With HSE06, we obtain for V_Ga–S_As in As1 Ga1 (charge 0, spin 1, about Cs symmetry, nucleus: As with 4 Ga at 2.45 to 2.47 Å, 4.07 Å from the atom with the most spin, mean of 2 alike) (remark: the ground state is unsure; the isotropic part lacks core polarization; in a test radical the isotropic part was over 25% off the all-electron value) an isotropic ⁷⁵As hyperfine coupling a of 7.49 MHz and an axial ⁷⁵As hyperfine coupling b (A∥ = a + 2b) of 7.81 MHz.
With LC-ωPBE-D3(BJ)/SMD//B3LYP-D4, we obtain for the aqueous cleavage of the Si-H bond of SiH2(CH3)-H (a cluster model of hydrogen-rich SiC or SiCO) by HF (3 further explicit waters, etchant at 1 mol/L, direct path with no adduct) (remark: this method missed its lab check) a Gibbs energy barrier at 25 °C (largest rise from the reactants or any minimum reached first) of 97.9 kJ/mol and a log10 of the Eyring rate per bond in s⁻¹ (25 °C, 1 mol/L of etchant) of -4.4.
Calculations on Y_Hf in polar orthorhombic HfO2 (Pca21, No. 29) (spin-1/2 center with charge 0 and roughly C1 symmetry) with DD-PBE0 on HSE06 geometries (remark: a lower, rearranged state exists; the defect's images may have set the spin's place; the electron may be partly the host's own) yield a net spin on all the Hf atoms of -0.04 electrons, a net spin on all the O atoms of 1.04 electrons and a net spin on all the Y atoms of 0.00 electrons.
Calculations on Y,V-codoped polar orthorhombic HfO2 (Pca2₁) with 3.12% Y and 3.12% V on the cation sites (zero external stress, single Hf30YVO64 SQS cell, concerted ferroelectric switching by O migration across the cation layers via Pbcm) with LDA (remark: the same calculation in r2SCAN+rVV10 missed its lab check; real films switch at far lower fields) yield an intrinsic coercive field from the path's steepest slope (forward) of 17.8 MV/cm and an intrinsic coercive field from the path's steepest slope (backward) of 16.9 MV/cm.